Simulation summary

Within r2SCAN on r2SCAN+rVV10 geometries, one Kr atom in amorphous Ta2O5 (at one cell's bottleneck, in a ring of 6 Ta and 6 O atoms, centred 1.27 Å from the nearest atom of the undisturbed glass, closest contact Kr to O 2.65 Å) (remark: not checked against measurements; a learned potential made the glass; bonds of the glass change) is found to have a barrier to permeation (highest point of the easiest path through the glass, relative to the free gas) of 4.23 eV and a barrier to diffusion (highest point of the easiest path through the glass, relative to the lowest site) of 4.24 eV.
Within rev-vdW-DF2 on r2SCAN+rVV10 geometries, one H2 molecule in amorphous GeSe network (at one cell's bottleneck, in a ring of 11 Ge and 5 Se atoms, centred 2.08 Å from the nearest atom of the undisturbed glass, closest contact H to Se 2.41 Å) (remark: not checked against measurements; a learned potential made the glass) is found to have a barrier to permeation (highest point of the easiest path through the glass, relative to the free gas) of 0.76 eV and a barrier to diffusion (highest point of the easiest path through the glass, relative to the lowest site) of 0.77 eV.
Within rev-vdW-DF2 on r2SCAN+rVV10 geometries, one H2O molecule in amorphous ZrSiO4 network (at one cell's bottleneck, in a ring of 4 Zr, 3 Si and 7 O atoms, centred 2.29 Å from the nearest atom of the undisturbed glass, closest contact H to O 1.90 Å) (remark: not checked against measurements; a learned potential made the glass; for the intact gas, which may also react with the glass) is found to have a barrier to permeation (highest point of the easiest path through the glass, relative to the free gas) of -0.09 eV and a barrier to diffusion (highest point of the easiest path through the glass, relative to the lowest site) of 0.97 eV.
One CO2 molecule in B-doped silica glass with B/Si = 4/15 (simulated as Si30B8O72) (at one cell's bottleneck, in a ring of 9 Si, 1 B and 10 O atoms, centred 1.81 Å from the nearest atom of the undisturbed glass, closest contact C to O 2.49 Å) was studied in r2SCAN+rVV10 (remark: not checked against measurements; the glass is a bond-switching model), where its barrier to permeation (highest point of the easiest path through the glass, relative to the free gas) equals 0.53 eV, its barrier to diffusion (highest point of the easiest path through the glass, relative to the lowest site) equals 1.06 eV and its zero-point correction to the barrier to permeation equals 0.04 eV.
One CH4 molecule in non-crystalline SiC hydrogenated to 42 at.% H (cell formula Si40C44H60) (at one cell's bottleneck, in a ring of 9 Si and 9 C atoms, centred 1.29 Å from the nearest atom of the undisturbed glass, closest contact H to H 1.69 Å) was studied in r2SCAN+rVV10 (remark: not checked against measurements; the glass is a bond-switching model), where its barrier to permeation (highest point of the easiest path through the glass, relative to the free gas) equals 2.67 eV, its barrier to diffusion (highest point of the easiest path through the glass, relative to the lowest site) equals 2.55 eV and its zero-point correction to the barrier to permeation equals 0.16 eV.
Within rev-vdW-DF2 on r2SCAN+rVV10 geometries, one H2O molecule in amorphous MgAl2O4 network (one amorphous cell, at the diffusion path's bottleneck, nearest atom 1.09 Å from its center in the gas-free matrix, minimum penetrant–matrix distance H–O 1.47 Å) (remark: not checked against measurements; a learned potential made the glass; bonds of the glass change; for the intact gas, which may also react with the glass; the gas reacts beyond the saddle) is found to have a barrier to permeation (highest point of the easiest path through the glass, relative to the free gas) of 2.81 eV and a barrier to diffusion (highest point of the easiest path through the glass, relative to the lowest site) of 2.88 eV.
Within rev-vdW-DF2 on r2SCAN+rVV10 geometries, one triplet O2 molecule in amorphous MgSiO3 network (at one cell's bottleneck, in a ring of 4 Mg, 2 Si and 6 O atoms, centred 1.98 Å from the nearest atom of the undisturbed glass, closest contact O to Mg 2.11 Å) (remark: not checked against measurements; a learned potential made the glass; bonds of the glass change; the search can miss sites where the gas takes an electron or reacts; counted from a lower form of the glass; the gas is partly an ion, which semilocal DFT favours) is found to have a barrier to permeation (highest point of the easiest path through the glass, relative to the free gas) of 2.25 eV and a barrier to diffusion (highest point of the easiest path through the glass, relative to the lowest site) of 2.44 eV.
One CH4 molecule in hydrogenated amorphous silicon carbonitride (SiCN:H) with 21% H (modelled as Si46N32C26H28) (at one cell's bottleneck, in a ring of 10 Si, 6 C and 4 N atoms, centred 1.82 Å from the nearest atom of the undisturbed glass, closest contact H to H 1.73 Å) was studied in PBE0-D3(BJ) on r2SCAN+rVV10 geometries (remark: not checked against measurements; the glass is a bond-switching model; for the intact gas, which may also react with the glass), where its barrier to permeation (highest point of the easiest path through the glass, relative to the free gas) equals 0.83 eV.
One NO molecule in amorphous SiBCN with 8% H (modelled as Si28B24N54C8H10) (at one cell's bottleneck, in a ring of 5 Si, 2 B and 7 N atoms, centred 1.27 Å from the nearest atom of the undisturbed glass, closest contact N to H 2.08 Å) was studied in rev-vdW-DF2 on r2SCAN+rVV10 geometries (remark: not checked against measurements; the glass is a bond-switching model; the search can miss sites where the gas takes an electron or reacts; for the intact gas, which may also react with the glass), where its barrier to permeation (highest point of the easiest path through the glass, relative to the free gas) equals 0.79 eV.
Within PBE0-D3(BJ) on r2SCAN+rVV10 geometries, one NO molecule in low-density SiO2 glass (at one cell's bottleneck, in a ring of 9 Si and 9 O atoms, centred 2.59 Å from the nearest atom of the undisturbed glass, closest contact O to O 2.72 Å) (remark: not checked against measurements; the glass is a bond-switching model; the search can miss sites where the gas takes an electron or reacts) is found to have a barrier to permeation (highest point of the easiest path through the glass, relative to the free gas) of -0.07 eV and a barrier to diffusion (highest point of the easiest path through the glass, relative to the lowest site) of 0.18 eV.
One Ne atom in amorphous Al3O3N (at one cell's bottleneck, in a ring of 5 Al, 1 N and 4 O atoms, centred 1.8 Å from the nearest atom of the undisturbed glass, closest contact Ne to O 2.22 Å) was studied in r2SCAN+rVV10 (remark: not checked against measurements; a learned potential made the glass; bonds of the glass change), where its barrier to permeation (highest point of the easiest path through the glass, relative to the free gas) equals 2.15 eV, its barrier to diffusion (highest point of the easiest path through the glass, relative to the lowest site) equals 1.33 eV and its zero-point correction to the barrier to permeation equals 0.04 eV.
One HF molecule in amorphous GeO2 network (at one cell's bottleneck, in a ring of 9 Ge and 9 O atoms, centred 2.43 Å from the nearest atom of the undisturbed glass, closest contact H to O 1.75 Å) was studied in r2SCAN+rVV10 (remark: not checked against measurements; a learned potential made the glass), where its barrier to permeation (highest point of the easiest path through the glass, relative to the free gas) equals -0.19 eV, its barrier to diffusion (highest point of the easiest path through the glass, relative to the lowest site) equals 0.50 eV and its zero-point correction to the barrier to permeation equals 0.07 eV.